When YbZrO₃ in R3c, No. 161 is calculated with r²SCAN, the high-frequency dielectric constant is 8.71, the frequency of the lowest Γ-point optical mode is 100 1/cm and the highest phonon frequency at Γ with the non-analytical term correction is 681 1/cm. We ran r²SCAN on BiPaO₄ in P4/mmm, No. 123 and found that its high-frequency dielectric constant is 6.42, its frequency of the lowest Γ-point optical mode is 80 1/cm and its highest phonon frequency at Γ with the non-analytical term correction is 584 1/cm. We ran r²SCAN on LiSbO₃ in R3c, No. 161 and found that its high-frequency dielectric constant is 3.92, its frequency of the lowest Γ-point optical mode is 213 1/cm, its highest phonon frequency at Γ with the non-analytical term correction is 826 1/cm and its average frequency of the IR-active modes is 266 1/cm. We ran r²SCAN on RaPbBr₄ in P4/mmm, No. 123 and found that its high-frequency dielectric constant is 3.96. We ran r²SCAN on CuC₄N₃ in Cc, No. 9 and found that its high-frequency dielectric constant is 2.97, its frequency of the lowest Γ-point optical mode is 27 1/cm and its highest phonon frequency at Γ with the non-analytical term correction is 2304 1/cm. When K₂S₂ in P-62m, No. 189 is calculated with r²SCAN, the high-frequency dielectric constant is 3.01. We ran r²SCAN on ThP₂O₇ in P2₁2₁2₁, No. 19 and found that its high-frequency dielectric constant is 2.53, its frequency of the lowest Γ-point optical mode is 29 1/cm and its highest phonon frequency at Γ with the non-analytical term correction is 1233 1/cm. We ran r²SCAN on Be2AlF7 in P21 and found that its high-frequency dielectric constant is 1.78. When Ac₂MgO₄ in I4/mmm, No. 139 is calculated with r²SCAN, the high-frequency dielectric constant is 4.26, the frequency of the lowest Γ-point optical mode is 19 1/cm, the highest phonon frequency at Γ with the non-analytical term correction is 684 1/cm and the average frequency of the IR-active modes is 136 1/cm. When NaLi₂Sb in R3m, No. 160 is calculated with r²SCAN, the high-frequency dielectric constant is 8.20, the frequency of the lowest Γ-point optical mode is 63 1/cm, the highest phonon frequency at Γ with the non-analytical term correction is 375 1/cm and the average frequency of the IR-active modes is 103 1/cm. We ran r²SCAN on TlPd₃O₄ in Fm-3m, No. 225 and found that its high-frequency dielectric constant is 10.69, its min. optical phonon freq. is 23 1/cm and its highest phonon frequency at Γ with the non-analytical term correction is 626 1/cm. We ran r²SCAN on KNaAl₂Se₄ in I422, No. 97 and found that its high-frequency dielectric constant is 4.77. Measurements on AgCl (Fm-3m) find an electronic permittivity of 4 (square of refractive index). We ran r²SCAN on TlI-type AgCl and found that its high-frequency dielectric constant is 4.86, its frequency of the lowest Γ-point optical mode is 26 1/cm, its highest phonon frequency at Γ with the non-analytical term correction is 197 1/cm and its average frequency of the IR-active modes is 48 1/cm. We ran r²SCAN on AlF₃ in P6/mmm, No. 191 and found that its high-frequency dielectric constant is 1.78. We ran r²SCAN on KScW₂O₈ in P-3m1, No. 164 and found that its high-frequency dielectric constant is 2.99, its min. optical phonon freq. is 57 1/cm, its highest phonon frequency at Γ with the non-analytical term correction is 1018 1/cm, its greatest of the three principal refractive indices is 1.75 and its maximum principal-axis Born charge Z* for Sc is 5.37 e. We ran r²SCAN on Sr₂PbMoO₆ in C2/m, No. 12 and found that its high-frequency dielectric constant is 6.27, its frequency of the lowest Γ-point optical mode is -75 1/cm and its highest phonon frequency at Γ with the non-analytical term correction is 747 1/cm. When Ca₂Ag₂Sn₂Te₅ in P3m1, No. 156 is calculated with r²SCAN, the high-frequency dielectric constant is 13.83, the frequency of the lowest Γ-point optical mode is 22 1/cm and the highest phonon frequency at Γ with the non-analytical term correction is 214 1/cm. When Ca₅Si₂N₆ in C2/m, No. 12 is calculated with r²SCAN, the high-frequency dielectric constant is 4.78, the frequency of the lowest Γ-point optical mode is -82 1/cm and the highest phonon frequency at Γ with the non-analytical term correction is 873 1/cm. When K2CuSb in Cmcm is calculated with r²SCAN, the high-frequency dielectric constant is 6.25. When Li₂ZrS₃ in Immm, No. 71 is calculated with r²SCAN, the high-frequency dielectric constant is 7.19, the frequency of the lowest Γ-point optical mode is 26 1/cm, the highest phonon frequency at Γ with the non-analytical term correction is 435 1/cm and the average frequency of the IR-active modes is 27 1/cm. We ran r²SCAN on LiSrAs in P-6m2, No. 187 and found that its high-frequency dielectric constant is 7.58, its min. optical phonon freq. is 98 1/cm, its highest phonon frequency at Γ with the non-analytical term correction is 421 1/cm and its Sr vibrational wavenumber (in phase with its own images) is 99 1/cm. When ordered LiI₀.₄Br₀.₆ in I4/mmm, No. 139 is calculated with r²SCAN, the high-frequency dielectric constant is 3.42, the frequency of the lowest Γ-point optical mode is 33 1/cm, the highest phonon frequency at Γ with the non-analytical term correction is 361 1/cm, the total width of the hyperbolic bands is 262 1/cm and the lowest IR-active phonon frequency is 33 1/cm. When Bi(BF₄)F₂ in P2₁, No. 4 is calculated with r²SCAN, the high-frequency dielectric constant is 2.56. When K₂PtSe₂ in Immm, No. 71 is calculated with r²SCAN, the high-frequency dielectric constant is 5.50, the min. optical phonon freq. is 65 1/cm, the highest phonon frequency at Γ with the non-analytical term correction is 229 1/cm, the greatest of the three principal refractive indices is 2.83 and the average Pt BEC is 0.44 e.